According to RPBE//r2SCAN+rVV10, the reaction N-H* + SiH2Cl2 → N-SiH2Cl* + HCl (first ligand exchange) on AlN(10-10) surface terminated by one NH2 per top-layer Al and one H per top-layer N (0.93 nm² supercell) (remark: r2SCAN+rVV10 missed its lab check on barriers; a barrierless path may exist; a higher saddle may lie on the way; the saddle may be that of another motion) has an activation barrier (from the adsorbed state) of 0.82 eV, a transition-state energy (relative to the separated reactants) of 1.11 eV, a reverse barrier (from an intermediate) of 0.95 eV and an overall barrier (largest rise from any state to a later one, desorption included) of 1.11 eV.
According to rev-vdW-DF2//r2SCAN+rVV10, the reaction Mg(C5H5)2(g) + NH2* → NH(MgC5H5)* + C5H6(g) (exchange with a surface group; the two bonds swap partners) at a surface Ga atom on otherwise bare In0.25Ga0.75N(10-10) (with an H-terminated N neighbour, 1.39 nm² supercell) (remark: not checked against measurements; a higher saddle may lie on the way; a lower path may exist; crowded by its periodic images; one random arrangement of the alloy; the saddle covers only a later part of the step) has an activation barrier (from the start of the path) of 1.61 eV, a transition-state energy (relative to the separated reactants) of -0.85 eV and a reverse barrier (from the adsorbed products) of 0.49 eV.